Calculated properties

With SevenNet-0 (machine-learned potential), we obtain for KGdCo2O6 (P4/mmm) a volume of 11.3 Å³/atom.